Simulation summary

the reaction MoO2Br2(g) + 3/8 (CH3)2NNH2(g) → Mo(s) + 3/4 CO2(g) + 3/8 N2(g) + 2 HBr(g) + 1/2 H2O(g) | r²SCAN+rVV10//rev-vdW-DF2 (remark: this method missed its lab check, putting depositions too far uphill) | ZPE-uncorrected reaction energy (electronic energies only): 1.55 eV | thermodynamic driving force as ΔG of reaction at 200 °C, each gas at 1 bar: -0.09 eV | thermodynamic driving force as ΔG of reaction at 300 °C, each gas at 1 bar: -0.38 eV | thermodynamic driving force as ΔG of reaction at 400 °C, each gas at 1 bar: -0.67 eV
the reaction Ru(EtCp)(dmpd)(g) + 28 O3(g) → Ru(s) + 14 CO2(g) + 10 H2(g) + 28 O2(g), dmpd: 2,4-dimethylpentadienyl | rev-vdW-DF2 (remark: this method missed its lab check, putting depositions too far uphill) | ZPE-uncorrected reaction energy (electronic energies only): -91.03 eV | thermodynamic driving force as ΔG of reaction at 200 °C, each gas at 1 bar: -107.21 eV | thermodynamic driving force as ΔG of reaction at 300 °C, each gas at 1 bar: -110.32 eV | thermodynamic driving force as ΔG of reaction at 400 °C, each gas at 1 bar: -113.38 eV